crystal, symmetry, system, functional, remark, highest optical phonon frequency at Γ [cm⁻¹]
zirconium(IV) sulfide, -, "sheet, ε_biax = -2% in plane", SevenNet-0+D3(BJ) (machine-learned potential), without LO-TO splitting, 324
MoGeC2, P3m1, -, PET-OMAD-S (machine-learned potential), without LO-TO splitting, 705
Li₂PbSb₂O₇, I4/mmm, -, PBE, without LO-TO splitting, 689
tungsten disulphide, -, "sheet, uniaxial Δa/a_0 = +4.5% at fixed transverse dimensions, with a the shortest lattice vector", GFN1-xTB (tight binding), without LO-TO splitting, 435
NiSnSe, P2₁3, -, MACE-MPA-0 (machine-learned potential), without LO-TO splitting, 219
Pb3Se2Te, P-3m1, -0.75% biaxial strain in the (0001) plane, PBEsol, without LO-TO splitting, 144
HgMg3S2Se2, Cmm2, -, PBEsol, without LO-TO splitting, 334
GeHf₂N₄, R3m, -, SevenNet-0 (machine-learned potential), without LO-TO splitting, 775
C11b Cr2Al, I4/mmm, -, r²SCAN, without LO-TO splitting, 405
InSbSe₃, R3m, "+1.5% (0001) biaxial strain, out-of-plane dimension fixed", rVV10, without LO-TO splitting, 184
SnGeSi₂O₈, P3, -, MACE-MPA-0 (machine-learned potential), without LO-TO splitting, 1115
Na₂LiF₃, P3̄m1, -, PBEsol+D3(BJ), without LO-TO splitting, 525